Calculated properties

tetragonal Sc5BSe4 (No. 87), (110) slab, terminated by Se over Sc; r2SCAN; half the trace of the surface stress tensor (tensile positive): 1.6 N/m
orthorhombic Ba3AlGe2 (No. 62), Ba_i diffusion, path: the easiest that leads in all three directions; r²SCAN on a learned potential's paths; migration barrier E_m for 3D percolation: 1.05 eV
tetragonal SrCaO2 (No. 141), O self-interstitial; r²SCAN with HSE06 band edges; emission FWHM at 300 K for hole capture in charge state -2: 0.69 eV
rock-salt strontium sulfide (No. 225), H interstitial; r²SCAN+rVV10 with HSE06 band edges; 300 K emission peak width (FWHM) for capture of a CBM electron by the 0 charge state: 0.51 eV
rhombohedral Tl2Nb6VCl18 (No. 148), (10-11) slab, terminated by Cl over V, from the bulk band edges; HSE06; IP: 5.3 eV
cubic Tb3Cu3Sb4 (No. 220), (100) slab, terminated by a half layer of Tb2Cu2 over 2 Sb, from the bulk band edges; HSE06 (remark: 4f levels left out); electron affinity: 3.5 eV
monoclinic Cu2Al2SeS3 (No. 5), substitutional N on the Se site; r²SCAN with HSE06 band edges (remark: further charges may be stable); E(−/0) - E_VBM: 0.68 eV; E_CBM - E(−/0): 2.17 eV
Ca2RhSi (R3m); r²SCAN+rVV10; monolayer strain on release from the crystal: 2.2 %; centre-to-centre layer separation in the crystal: 7.62 Å; closest interlayer contact distance: 4.36 Å
orthorhombic SnGe3O8 (No. 71), Ge-site vacancy, Wyckoff position 2b at (0, 0.5, 0.5); r²SCAN with HSE06 band edges (remark: further charges may be stable); E(+/2+) - E_VBM: 0.20 eV; E_CBM - E(+/2+): 3.07 eV; E(0/+) - E_VBM: 1.10 eV; E_CBM - E(0/+): 2.18 eV; E(2−/0) - E_VBM: 1.69 eV; E_CBM - E(2−/0): 1.59 eV
sapphire (aluminum oxide), Al-site vacancy next to substitutional Zn on the Al site; r2SCAN (remark: Zn_Al–v_Al(+1) can rearrange into a lower defect; Zn_Al–v_Al(0) can rearrange into a lower defect; Zn_Al–v_Al can rearrange into a lower defect); E(0/+) - E_VBM: 0.29 eV
CaF2, B migration by the interstitial mechanism, fluorite-type, charge +3; r2SCAN (remark: 1 of the search's elastic bands or relaxations gave no result, which could hide a lower path; this method missed its lab check); activation energy for 3D migration: 0.83 eV
monoclinic Ti2RhIrAs2 (No. 6), substitutional Ge on the As site, Wyckoff position 1b at (0.62, 0.5, 0.38); HSE06; E(−/0) - E_VBM: 0.02 eV; E_CBM - E(−/0): 1.71 eV